First-principles data

La7In intermetallic (space group Fm-3m, cubic), neutral antisite In on the La sublattice (next to 2 In and 10 La), La-rich case, periodic cell with 32 atoms | PBEsol | E_form: 0.74 eV
Sc3As2S (space group P-3m1, trigonal) | r²SCAN | density of states N(E) averaged over approximately EF ± 0.2 eV: 0.299 states/eV per atom
ZrTa3Nb4 (space group P4/mmm), neutral Zr vacancy, 32-atom cell | r²SCAN+D3(BJ)-ATM+SOC | density of states N(E) averaged over approximately EF ± 0.4 eV: 1.206 states/eV per atom
ordered Si0.5Ge0.5 (space group Fmmm, orthorhombic), (010) facet, 14.3 Å slab, dangling bonds saturated with H | HSE06 | ionization potential: 4.61 eV
zirconium iridium telluride (Zr6IrTe2) (space group P31m, trigonal), neutral antisite Ir on the Te sublattice, calculated in a cell of 27 atoms | PBEsol | density of states N(E) averaged over approximately EF ± 0.4 eV: 0.838 states/eV per atom
Zn3Se2Te (space group C222, orthorhombic) | r²SCAN | length of lattice vector a: 5.826 angstrom | lattice parameter b: 17.43 angstrom | unit cell dimension c: 5.814 angstrom
YRh2Zn2 intermetallic (space group P4/mbm, tetragonal), (100) facet, 10.8 Å thick | r²SCAN | surface energy γ: 1.88 J/m²
yttrium scandium indium selenide (Y2ScIn3Se6) (space group C2/m, monoclinic), Gd on the Y site, site fraction 1/6 | BEEF-vdW | total spin moment per cell: 7 Bohr magnetons | maximum spin magnetic moment on a single atom: 6.706 Bohr magnetons
barium zinc oxide (Ba4ZnO) (space group Cmcm, orthorhombic) | r²SCAN | ΔHf: -0.97 eV atom⁻¹
hafnium tin oxide (Hf3SnO8) (space group P2, monoclinic) | PBEsol | V/N: 12.0 A^3/atom
palladium telluride (Pd3Te4) (space group I41/amd, tetragonal), Ni on the Pd site (4-fold site), site fraction 1/12 | r²SCAN | density of states N(E) averaged over approximately EF ± 0.4 eV: 0.552 states/eV per atom
Nb2Pt9Au (space group P4/mmm), Ta substituting for Nb, 1 in 8 | r²SCAN | energy of substitution: -0.24 eV
lithium strontium tin selenide (Li2SrSnSe4) (space group I-42m, tetragonal) | PBEsol | calculated E_gap: 1.53 eV
Pd2Ni3 (space group R-3m) | r²SCAN | V/N: 12.5 A^3/atom
IrCo intermetallic (space group I41/amd, tetragonal), (001) facet, 5.6 Å thick | rVV10 | density of states N(E) averaged over approximately EF ± 0.2 eV: 1.735 states/eV per atom | spin polarization around the Fermi energy: -16.34 % | maximum spin magnetic moment on a single atom: 1.042 Bohr magnetons
Bi3Sb3S2Te7 (space group P1, triclinic), I on the Te site (site 1 of 7), site fraction 1/14 | r²SCAN+D3(BJ) (remark: doubtful: it includes the strain energy of another functional's geometry) | energy of substitution: -0.12 eV